Simulation summary

At the r2SCAN+rVV10 level, tetragonal ordered CsK2Sb0.5P0.5 in P4/mmm shows a formation energy of -0.47 eV per atom.

According to DFT (r2SCAN), tetragonal GaO4Ru in I41md has a net magnetic moment of 0.00 μB per atom.

According to r2SCAN+U, orthorhombic HMn2O4 in Pmc21 has a largest atomic moment of 3.30 μB, a magnetisation of 0.00 T and a lead of parallel spins over the best other order of -19 meV per magnetic atom.

At the DFT (r2SCAN) level, tetragonal HfKO6Re in P4/nmm shows a volume of 13.7 Å³ per atom.

At the DFT (r2SCAN) level, rhombohedral BSnTi2 in R3m shows a volume of 15.2 Å³ per atom.

According to r2SCAN+rVV10, Na3W2Br9 in Cm has a calculated band gap of 1.97 eV.

At the DFT (r2SCAN) level, orthorhombic CdMn3S4 in Cmmm shows a net magnetic moment of 0.00 μB per atom.

At the DFT (r2SCAN) level, cubic Rh16Si7Zr6 in Fm-3m shows a density of 9.26 g/cm³, an energy above competing phases of 11 meV/atom, a cohesive energy of 6.31 eV/atom and a states at Fermi level of 0.50 per eV per atom.

According to r2SCAN+U, V2OF3 in P21 has a density of 4.16 g/cm³ and an energy above competing phases of 9 meV/atom.

At the DFT (r2SCAN) level, cubic CeCu4Pt in F-43m shows a net magnetic moment of 0.00 μB per atom.

At the hybrid DFT (HSE06) level, rhombohedral BaLa2O8Th2 in R-3m shows a calculated least direct gap of 4.63 eV.

At the DFT (r2SCAN) level, tetragonal FeMo2Si2 in P4/mbm shows a density of 7.40 g/cm³, an energy above competing phases of 108 meV/atom, a cohesive energy of 5.32 eV/atom and a states at Fermi level of 0.34 per eV per atom.

At the DFT (r2SCAN) level, hexagonal BeFe3Ti2 in P63/mmc shows a net magnetic moment of 0.51 μB per atom.

According to RPBE against the same mixture, cubic CuRh2Si in Fm-3m (compare: mixture) has an energy in RPBE above the mixture of its competing phases of 15 meV per atom.

According to r2SCAN+rVV10, trigonal Ca3Mn2N4Zn in P3m1 has a volume of 13.7 Å³ per atom.

According to r2SCAN+rVV10, orthorhombic potassium lead tribromide in Cmcm has a net magnetic moment of 0.00 μB per atom.